Simulation summary

- alpha-Al2O3 (R-3c), Sn on Al's site, net spin 1 μB at charge 0 and 0 μB at charge -1: DD-r2SCAN (remark: one charge is never the lowest (negative U); such values missed their lab check) FWHM at 0 K of the luminescence from electron capture by a centre of charge 0 0.74 eV, luminescence band width at 0 K for capture of a hole by the defect with charge -1 0.71 eV